DFT results

[r2SCAN+rVV10] tribarium tungstate (space group C2/m, No. 12): theoretical widest gap near the Fermi level = 3.034 eV, theoretical gap between filled and empty levels = 3.034 eV
[M08-HX] Ac2FeN3 (space group Immm, No. 71), substitutional O on the N site (O_N) (next to 2 Fe), 1 in 18: theoretical widest gap near the Fermi level = 2.034 eV, theoretical gap between filled and empty levels = 0.000 eV
[HSEsol] indium titanate (space group Cmcm, No. 63): theoretical widest gap near the Fermi level = 4.106 eV, theoretical gap between filled and empty levels = 4.106 eV
[DD-PBE0] YCuO3 (space group Pbcm, No. 57), substitutional S on the O site (S_O) (next to 2 Cu), 1 in 24: theoretical widest gap near the Fermi level = 2.206 eV, theoretical gap between filled and empty levels = 2.206 eV
[HSE06] SrLaAgSe3 (space group Cmcm, No. 63), neutral Se vacancy (V_Se) (5-fold site), 36-atom cell: theoretical widest gap near the Fermi level = 1.214 eV, theoretical gap between filled and empty levels = 1.214 eV
[HSEsol] Mg2AgAlS4 (space group I-42m, No. 121), substitutional Ca on the Mg site (Ca_Mg), 1 in 16: theoretical widest gap near the Fermi level = 3.477 eV, theoretical gap between filled and empty levels = 3.477 eV
[PBEsol] orthorhombic calcium titanate (space group Pnma, No. 62), substitutional Y on the Ca site (Y_Ca), 1 in 8: theoretical widest gap near the Fermi level = 2.615 eV, theoretical gap between filled and empty levels = 0.000 eV [experiment: undoped CaTiO3 (perovskite, Pnma): band gap = 3.56 eV]
[HSE06] magnesium orthosilicate (space group Fd-3m, No. 227), substitutional Zn on the Mg site (Zn_Mg), 1 in 16: theoretical widest gap near the Fermi level = 6.532 eV, theoretical gap between filled and empty levels = 6.532 eV [experiment: undoped Mg2SiO4 (forsterite, Pnma): band gap = 8.4 eV (single crystal)]
[HSE06] Ni2SiO4 (space group Fd-3m), C substituting for O, 12.5% C (remark: doubtful): theoretical widest gap near the Fermi level = 1.507 eV, theoretical gap between filled and empty levels = 1.507 eV, net spin moment of the cell = 6 μB, largest spin moment on one atom = 1.718 μB
[r2SCAN0] In3GaTe2Se2 (space group P3m1) (remark: doubtful): theoretical widest gap near the Fermi level = 0.526 eV, theoretical gap between filled and empty levels = 0.526 eV
[HISS] K2H2AlOF5 (space group Cmcm, No. 63), substitutional Zn on the Al site (Zn_Al), 1 in 4: theoretical widest gap near the Fermi level = 7.210 eV, theoretical gap between filled and empty levels = 1.873 eV, net spin moment of the cell = 1 μB, largest spin moment on one atom = 0.334 μB
[LDA] Ga2PAs (space group P1, No. 1), substitutional Al on the Ga site (Al_Ga) (site 3 of 4), under +2% of biaxial strain in the (010) plane ({110} on the underlying cubic axes), 1 in 16: theoretical widest gap near the Fermi level = 0.578 eV, theoretical gap between filled and empty levels = 0.578 eV [experiment: undoped GaP0.5As0.5 (alloy, F-43m): band gap = 2.05 eV]